Calculated properties

Calculations on a neutral In vacancy (V_In) (site 1 of 2) in orthorhombic In₄Al₃As₇ (indium aluminum arsenide) [Imm2] (calculated in a cell of 28 atoms) with r2SCAN meta-GGA yield a mean outward shift of the defect site's first shell of neighbours of -0.275 Å and a largest shift of a host atom of 0.453 Å. With r2SCAN meta-GGA, we obtain for a neutral Y vacancy (V_Y) in orthorhombic Mg₃Y₂Co₂ intermetallic [Cmmm] (calculated in a cell of 35 atoms) a mean outward shift of the defect site's first shell of neighbours of -0.093 Å and a largest shift of a host atom of 0.487 Å. Calculations on neutral Co on the Ni site (Co_Ni) in monoclinic Co₅Ni₂Al₇ intermetallic [C2/m] (calculated in a cell of 28 atoms) with r2SCAN meta-GGA (remark: doubtful: a label or description may not fit the structure that was computed) yield a mean outward shift of the defect site's first shell of neighbours of -0.008 Å. With r2SCAN meta-GGA, we obtain for neutral Hf on the Pd site (Hf_Pd) in cubic ScHfIrPd intermetallic [F-43m] (calculated in a cell of 32 atoms) a mean outward shift of the defect site's first shell of neighbours of 0.045 Å and a largest shift of a host atom of 0.050 Å. With r2SCAN meta-GGA, we obtain for a neutral Lu vacancy (V_Lu) (3-fold site) in hexagonal Lu₅Rh₃ intermetallic [P6₃/mcm] (calculated in a cell of 32 atoms) a mean outward shift of the defect site's first shell of neighbours of 0.216 Å and a largest shift of a host atom of 0.367 Å. Calculations on a neutral Cr vacancy (V_Cr) (site 2 of 2) in hexagonal Cr₄InAlC₂ (chromium indium aluminum carbide) [P-6m2] (calculated in a cell of 32 atoms) with DFT (PBEsol) (remark: doubtful) yield a mean outward shift of the defect site's first shell of neighbours of -0.058 Å and a largest shift of a host atom of 0.066 Å. Calculations on a neutral Mn vacancy (V_Mn) in tetragonal BrCl₂MnRb [I4/mcm] (calculated in a cell of 40 atoms) with r2SCAN meta-GGA yield a mean outward shift of the defect site's first shell of neighbours of 0.162 Å and a largest shift of a host atom of 0.362 Å. Calculations on a neutral Se vacancy (V_Se) (next to 2 Nb and 1 Pd) in monoclinic Nb₂PdS₂Se₄ [C2/m] (calculated in a cell of 27 atoms) with r²SCAN+rVV10 yield a mean outward shift of the defect site's first shell of neighbours of 0.078 Å and a largest shift of a host atom of 0.172 Å. Calculations on a neutral Fe vacancy (V_Fe) in cubic CuMnFe₄O₈ (copper manganese iron oxide) [F-43m] (calculated in a cell of 28 atoms) with r2SCAN meta-GGA yield a mean outward shift of the defect site's first shell of neighbours of 0.243 Å and a largest shift of a host atom of 0.319 Å. With r2SCAN meta-GGA, we obtain for a neutral Cd vacancy (V_Cd) (site 1 of 3) in trigonal Mg₂Cd₃HgTe₆ (magnesium cadmium mercury telluride) [P3m1] (calculated in a cell of 36 atoms) a mean outward shift of the defect site's first shell of neighbours of -0.235 Å and a largest shift of a host atom of 0.330 Å. Calculations on a neutral Sn vacancy (V_Sn) (site 3 of 4) in orthorhombic CdSn₇O₈ (cadmium tin oxide) [Pmm2] (calculated in a cell of 32 atoms) with r²SCAN+rVV10 yield a mean outward shift of the defect site's first shell of neighbours of 0.238 Å and a largest shift of a host atom of 0.354 Å. With r2SCAN meta-GGA, we obtain for a neutral Sn vacancy (site 2 of 3) in ScRu3Sn2 [P-3m1] (36-atom cell) a mean outward shift of the defect site's first shell of neighbours of 0.043 Å and a largest shift of a host atom of 0.098 Å. With r2SCAN meta-GGA, we obtain for a neutral Al vacancy (V_Al) (5-fold site) in tetragonal BaAuAl₆ intermetallic [P4/mmm] (calculated in a cell of 32 atoms) a mean outward shift of the defect site's first shell of neighbours of -0.051 Å and a largest shift of a host atom of 0.088 Å. With r2SCAN meta-GGA, we obtain for a neutral Zr vacancy (V_Zr) (4-fold site) in tetragonal Zr₅TaGe₄ (zirconium tantalum germanide) [P4/m] (calculated in a cell of 30 atoms) a mean outward shift of the defect site's first shell of neighbours of -0.031 Å and a largest shift of a host atom of 0.168 Å. With r2SCAN meta-GGA, we obtain for a neutral As vacancy (V_As) in tetragonal Ag₂AsMgS₄ [I-4] (calculated in a cell of 32 atoms) a mean outward shift of the defect site's first shell of neighbours of -0.142 Å and a largest shift of a host atom of 0.869 Å. Calculations on a neutral C vacancy (V_C) (site 2 of 3) in tetragonal C₆Si₅Sn [P-4m2] (calculated in a cell of 48 atoms) with r2SCAN meta-GGA yield a mean outward shift of the defect site's first shell of neighbours of 0.037 Å and a largest shift of a host atom of 0.056 Å. Calculations on neutral Au on the As site (Au_As) in hexagonal AsAu₂PSr₂ [P-6m2] (calculated in a cell of 24 atoms) with r2SCAN meta-GGA yield a mean outward shift of the defect site's first shell of neighbours of 0.134 Å and a largest shift of a host atom of 0.134 Å. With r2SCAN meta-GGA, we obtain for neutral Mg on the Cu site (Mg_Cu) in trigonal Mg₃RhCu₂ intermetallic [P-3m1] (calculated in a cell of 36 atoms) a mean outward shift of the defect site's first shell of neighbours of 0.041 Å and a largest shift of a host atom of 0.167 Å. Calculations on neutral Al on the Ni site (Al_Ni) in monoclinic Ni₂Al₉ intermetallic [P2₁/c] (calculated in a cell of 44 atoms) with r2SCAN meta-GGA yield a mean outward shift of the defect site's first shell of neighbours of 0.139 Å and a largest shift of a host atom of 0.459 Å. With r2SCAN meta-GGA, we obtain for a neutral Cu vacancy (V_Cu) (site 2 of 3) in monoclinic AgCu₂ intermetallic [C2/m] (calculated in a cell of 36 atoms) a mean outward shift of the defect site's first shell of neighbours of -0.148 Å and a largest shift of a host atom of 0.212 Å. Calculations on neutral Cu on the Pd site (Cu_Pd) (site 2 of 4) in tetragonal Zr₂Pd₉Cu intermetallic [P4/mmm] (calculated in a cell of 24 atoms) with r2SCAN meta-GGA yield a mean outward shift of the defect site's first shell of neighbours of -0.009 Å and a largest shift of a host atom of 0.068 Å. With r2SCAN meta-GGA, we obtain for a neutral Ga vacancy (V_Ga) (site 3 of 4) in triclinic Ga₇Al₃ intermetallic [P-1] (calculated in a cell of 30 atoms) a mean outward shift of the defect site's first shell of neighbours of -0.085 Å and a largest shift of a host atom of 0.250 Å. Calculations on neutral W on the Mo site (W_Mo) in tetragonal NbWMo₂Si₈ (niobium tungsten molybdenum silicide) [I4/mmm] (calculated in a cell of 24 atoms) with r2SCAN meta-GGA yield a mean outward shift of the defect site's first shell of neighbours of 0.003 Å and a largest shift of a host atom of 0.004 Å. With r2SCAN meta-GGA, we obtain for neutral Zn on the Hf site (Zn_Hf) (next to 3 Hf, 1 Sc and 12 Zn) in trigonal ScHf₃Zn₈ intermetallic [P3m1] (calculated in a cell of 36 atoms) a mean outward shift of the defect site's first shell of neighbours of 0.005 Å and a largest shift of a host atom of 0.137 Å. Calculations on a neutral Pt vacancy (V_Pt) (site 2 of 7) in orthorhombic Co₃Pt₁₃ intermetallic [Amm2] (calculated in a cell of 32 atoms) with r2SCAN meta-GGA yield a mean outward shift of the defect site's first shell of neighbours of -0.064 Å and a largest shift of a host atom of 0.140 Å. Calculations on neutral Co on the Al site (Co_Al) (next to 8 Al and 4 Co) in hexagonal Co₂Al₅ intermetallic [P6₃/mmc] (calculated in a cell of 28 atoms) with r2SCAN meta-GGA yield a mean outward shift of the defect site's first shell of neighbours of -0.043 Å and a largest shift of a host atom of 0.125 Å. With r2SCAN meta-GGA, we obtain for a neutral Sr vacancy (V_Sr) (5-fold site) in triclinic Sr₃OsO₆ (strontium osmium oxide) [P-1] (calculated in a cell of 30 atoms) a mean outward shift of the defect site's first shell of neighbours of 0.096 Å and a largest shift of a host atom of 1.365 Å. With r2SCAN meta-GGA, we obtain for neutral S on the Te site (S_Te) in tetragonal Cu₂STe [I-42d] (calculated in a cell of 32 atoms) a mean outward shift of the defect site's first shell of neighbours of -0.275 Å and a largest shift of a host atom of 0.277 Å. Calculations on neutral Co on the Zn site (Co_Zn) in tetragonal Y₂CoZn intermetallic [P4/mmm] (calculated in a cell of 32 atoms) with r2SCAN meta-GGA yield a mean outward shift of the defect site's first shell of neighbours of -0.035 Å and a largest shift of a host atom of 0.066 Å. Calculations on neutral Si on the Sn site (Si_Sn) in tetragonal SnSi₄ (tin silicide) [I-4m2] (calculated in a cell of 30 atoms) with r2SCAN meta-GGA yield a mean outward shift of the defect site's first shell of neighbours of -0.178 Å and a largest shift of a host atom of 0.194 Å. With r2SCAN meta-GGA, we obtain for neutral vanadium on the Si site (10-fold site) in orthorhombic V₂WSi₆ (vanadium tungsten silicide) [C222] (calculated in a cell of 36 atoms) a mean outward shift of the defect site's first shell of neighbours of 0.004 Å and a largest shift of a host atom of 0.048 Å. With r2SCAN meta-GGA, we obtain for a neutral Rb vacancy (V_Rb) in orthorhombic As₂GeRb₂ [Ibam] (calculated in a cell of 30 atoms) a mean outward shift of the defect site's first shell of neighbours of -0.054 Å and a largest shift of a host atom of 0.348 Å.